DFT results

Task: estimate the DFT (PBEsol) result for tetragonal NbFePb₂O₆ (P4/mmm).
Answer: density 8.852 g/cm³, mean distance to the nearest neighbour 2.105 Å, lattice constant a 3.951 Å, lattice constant c 7.920 Å and mean distance from the Pb site to its 12 nearest neighbours 2.804 Å
When PbNb0.5Fe0.5O3 (alloy, rhombohedral perovskite, R3m) is measured, the density is 8.47 g/cm³ (ceramic, 298 K, X-ray density, X-ray diffraction).

Task: estimate the DFT (PBE) result for monoclinic MgCdSn₃Se₅ (Cm).
Answer: mean electron effective mass 0.23 m_e

Q: What does PET-OMat-S (machine-learned potential) give for monoclinic Ni₂CoIrSi₄ (Pm)?
A: The volume is 12.7 Å³/atom.

Task: estimate the rigid-ion Morse (force field) result for monoclinic ZnMg₂O₃ (C2/m).
Answer: volume 9.4 Å³/atom